Calculated properties

At the HSE06 level, Ba2SrRuO6 (R-3) (remark: not the ground state) shows a maximum site-projected spin moment of 1.225 μ_B.

At the PBEsol level, Mg$_{4}$NiO$_{5}$ (C2/m) shows a maximum site-projected spin moment of 1.550 μ_B.

According to r2SCAN, Ru$_\text{Sn}$ in LiNbO3-type zinc metastannate (1 out of 8) (remark: doubtful: two programs disagree under PBEsol) has a maximum site-projected spin moment of 1.294 μ_B.

At the PBEsol level, ilmenite-type sodium manganese trichloride shows a maximum site-projected spin moment of 4.446 μ_B.

At the r2SCAN level, a sheet of Mg2VBr6 (C2/m) (1 layer) shows a maximum site-projected spin moment of 2.666 μ_B.

According to HSE06, Sr$_{2}$UCu$_{2}$S$_{5}$ (C2/m) has a maximum site-projected spin moment of 2.051 μ_B.

According to BEEF-vdW, a 2D form of Ag$_{2}$RuBr$_{6}$ (R$\bar{3}$) (layer number N = 1) has a maximum site-projected spin moment of 1.246 μ_B.

According to PBEsol, CsRbLiDyBr6 (Pmmm) has a maximum site-projected spin moment of 4.800 μ_B.

At the r²SCAN+D3(BJ) level, In$_\text{Pb}$ in BaPb$_{2}$C$_{2}$O$_{6}$F$_{2}$ (R$\bar{3}$m) (1 out of 8) (remark: doubtful: the result may have an error that comes from the set-up or the analysis) shows a maximum site-projected spin moment of 0.180 μ_B.

According to r²SCAN+rVV10, Ba3NiO4 (R-3c) has a maximum site-projected spin moment of 1.377 μ_B.

At the WC level, CrGaB$_{2}$O$_{6}$ (R$\bar{3}$) shows a maximum site-projected spin moment of 2.696 μ_B.

According to r²SCAN+rVV10, inverse spinel nickel ferrite (Imma) has a maximum site-projected spin moment of 4.101 μ_B. In experiments on NiFe2O4 (Fd-3m), the ordered moment is 4.73 μB (for Fe, octahedral site, neutron diffraction).

According to EV93, RbFeS$_{2}$O$_{8}$ (P$\bar{3}$) (remark: not the ground state) has a maximum site-projected spin moment of 4.098 μ_B.

According to PBEsol, neutral V$_\text{Sr}$ in strontium hafnate (R$\bar{3}$c) (30 atoms/cell) (remark: doubtful: the cell's symmetry or starting geometry may have kept it from a lower structure) has a maximum site-projected spin moment of 0.275 μ_B.

According to mTASK, S substituting for P in Rb2K2HgP2 (R-3m) (1 in 8) has a maximum site-projected spin moment of 0.071 μ_B.

According to r2SCAN, the barium cobaltite(100) surface (Cmcm) (slab thickness = 11.4 Å) has a maximum site-projected spin moment of 2.001 μ_B.